Computed values

At the rev-vdW-DF2 level, a cod adlayer on Ir(100) (1.19 nm² cell, cod: 1,5-cyclooctadiene) (remark: not checked against measurements; lies above a mixture of thinner and denser layers in rev-vdW-DF2) shows a mean adsorption energy per adsorbate at 2.5 per nm² (negative values mean binding) of -2.16 eV. At the rev-vdW-DF2 level, adsorbed NO on Al/Cu-terminated η2-CuAl(001), axes b < c < a (1.23 nm² cell) (remark: not checked against measurements) shows a mean adsorption energy per adsorbate at 0.8 per nm² (negative values mean binding) of -2.65 eV.